DFT results

| Formula | System | Theory | Remark | Stable charge with the Fermi level at the VBM of amorphous InGa3Zn2O8 [e] | Stable charge with the Fermi level at the CBM of amorphous InGa3Zn2O8 [e] |
|---|---|---|---|---|---|
| an O vacancy near the interface of amorphous HfO2 on amorphous InGa3Zn2O8 | 6.3 Å into the amorphous InGa3Zn2O8 from interface 1, at a site bonded to 2 Ga + 1 In | HISS | one site in one model; shallow levels aren't counted; a nearby site is lower; a lower state of another sort isn't counted; a lower structure may be missing | 2 | 0.00 |